| Compound | Symmetry | System | Method | Remark | Planar fault energy [mJ/m²] |
|---|---|---|---|---|---|
| cubic Pd | Fm-3m | coherent twin interface on the (111) plane, under 2% compressive biaxial strain in the plane | PBEsol on r²SCAN geometries | not checked against measurements | 66.5 |